Calculated properties

| Crystal | Symmetry | Case | Theory | Remark | Result | experiment |
|---|---|---|---|---|---|---|
| As2 Ga4 N1 Sb1 | Pmm2 | - | PET-OMat-S (machine-learned potential) | - | isotropic shear modulus μ (Hill approximation) 36.18 GPa; polycrystalline Young's modulus (Hill) 91.17 GPa; Hill-averaged Poisson ratio 0.260; v_L (polycrystal) 4.518 km/s; polycrystalline transverse sound velocity 2.572 km/s; θ_D from the mean sound velocity 306.5 K | - |
| anatase-type zirconia | - | - | DFT-PBEsol | - | isotropic shear modulus μ (Hill approximation) 37.84 GPa; polycrystalline Young's modulus (Hill) 106.2 GPa; elastic constant C11 330.4 GPa; elastic constant C12 107.7 GPa; elastic constant C13 142.7 GPa | ZrO2 (monoclinic, P21/c): shear modulus 96 GPa (polycrystal, 298 K); ZrO2 (phase not stated): Young's modulus 200 GPa (structural ceramic) |
| In4 S1 Se2 Te1 | P3m1 | - | DFT (LDA) | - | isotropic shear modulus μ (Hill approximation) 14.92 GPa; polycrystalline Young's modulus (Hill) 38.32 GPa; elastic constant C11 68.09 GPa; elastic constant C12 22.10 GPa; elastic constant C13 15.45 GPa; elastic constant C33 37.53 GPa | - |
| N7 Sc6 Y1 | R3̄m | - | PET-OMAD-S+D3(BJ) (machine-learned potential) | - | isotropic shear modulus μ (Hill approximation) 167.3 GPa; polycrystalline Young's modulus (Hill) 391.9 GPa; elastic constant C11 416.8 GPa; elastic constant C12 89.32 GPa; elastic constant C13 88.20 GPa; elastic constant C33 423.6 GPa | - |
| In2Al2AsSb3 | R3m | - | PET-OMAD-S (machine-learned potential) | - | isotropic shear modulus μ (Hill approximation) 22.53 GPa; polycrystalline Young's modulus (Hill) 58.42 GPa; elastic constant C11 79.79 GPa; elastic constant C12 30.98 GPa; elastic constant C13 28.99 GPa; elastic constant C33 93.51 GPa | - |
| Al2 In1 P3 | I4̄m2 | using the InAl₂As₃ cell parameters | DFT (LDA) | - | isotropic shear modulus μ (Hill approximation) 39.85 GPa; polycrystalline Young's modulus (Hill) 94.61 GPa; elastic constant C11 109.9 GPa; elastic constant C12 10.99 GPa; elastic constant C13 31.11 GPa | - |
| LuIn2GaO6 | R3 | - | MACE-MPA-0 (machine-learned potential) | - | isotropic shear modulus μ (Hill approximation) 67.51 GPa; polycrystalline Young's modulus (Hill) 177.8 GPa; elastic constant C11 279.4 GPa; elastic constant C12 138.9 GPa; elastic constant C13 104.2 GPa; elastic constant C33 219.8 GPa | - |
| Mg2 Sb2 Yb1 | P3̄m1 | - | DFT-r2SCAN | 4f levels left out | isotropic shear modulus μ (Hill approximation) 31.69 GPa; polycrystalline Young's modulus (Hill) 77.28 GPa; elastic constant C11 91.36 GPa; elastic constant C12 30.29 GPa; elastic constant C13 23.01 GPa | - |
| cubic perovskite potassium niobate | - | - | r2SCAN+rVV10 | - | isotropic shear modulus μ (Hill approximation) 127.6 GPa; polycrystalline Young's modulus (Hill) 315.7 GPa; elastic constant C11 435.8 GPa; elastic constant C12 82.26 GPa; elastic constant C44 102.3 GPa | C11 255 GPa (cubic perovskite), C12 80 GPa (cubic, high-temperature cubic phase), C44 90 GPa (cubic, high-temperature cubic phase) |
| titanium orthosilicate | F4̄3m | - | DFT-PBEsol | - | isotropic shear modulus μ (Hill approximation) 25.68 GPa; polycrystalline Young's modulus (Hill) 71.74 GPa; elastic constant C11 138.5 GPa; elastic constant C12 104.6 GPa; elastic constant C44 33.91 GPa | - |
| cubic tungsten trioxide | - | - | DFT-r2SCAN | - | isotropic shear modulus μ (Hill approximation) 136.6 GPa; polycrystalline Young's modulus (Hill) 348.3 GPa; ΔE relative to P6/mmm -0.57 meV per atom; Hill-averaged Poisson ratio 0.275; v_L (polycrystal) 7.916 km/s; polycrystalline transverse sound velocity 4.409 km/s | - |
| ordered Si₀.₅Ge₀.₅ | R3̄m | - | MACE-MPA-0 (machine-learned potential) | - | isotropic shear modulus μ (Hill approximation) 47.06 GPa; polycrystalline Young's modulus (Hill) 117.6 GPa; elastic constant C11 148.8 GPa; elastic constant C12 48.31 GPa; elastic constant C13 36.57 GPa; elastic constant C33 165.4 GPa | - |
| Au1 Co1 Tl3 | P3m1 | - | MACE-MPA-0 (machine-learned potential) | - | isotropic shear modulus μ (Hill approximation) 6.57 GPa; polycrystalline Young's modulus (Hill) 18.74 GPa; elastic constant C11 49.24 GPa; elastic constant C12 43.73 GPa; elastic constant C13 33.05 GPa; elastic constant C33 57.51 GPa | - |
| ScTaO4 | P21/c | - | SevenNet-0 (machine-learned potential) | - | isotropic shear modulus μ (Hill approximation) 68.21 GPa; polycrystalline Young's modulus (Hill) 179.9 GPa; Hill-averaged Poisson ratio 0.319; v_L (polycrystal) 6.199 km/s; polycrystalline transverse sound velocity 3.197 km/s; θ_D from the mean sound velocity 465.2 K | - |
| Hg2 S6 Te1 Zn5 | R3m | - | SevenNet-l3i5 (machine-learned potential) | - | isotropic shear modulus μ (Hill approximation) 18.14 GPa; polycrystalline Young's modulus (Hill) 49.25 GPa; elastic constant C11 83.38 GPa; elastic constant C12 43.75 GPa; elastic constant C13 40.46 GPa; elastic constant C33 105.7 GPa | - |
| zinc-blende GaAs | F-43m | - | DFT-PBE | - | isotropic shear modulus μ (Hill approximation) 39.66 GPa; polycrystalline Young's modulus (Hill) 98.13 GPa; elastic constant C11 99.56 GPa; elastic constant C12 43.51 GPa; elastic constant C44 50.05 GPa; Hill-averaged Poisson ratio 0.237 | shear modulus 46.6 GPa, Young's modulus 119 GPa (single crystal), C11 119 GPa (300 K), C12 53.8 GPa (zincblende, 300 K, recommended value), C44 59.8 GPa (300 K), Poisson's ratio 0.23 |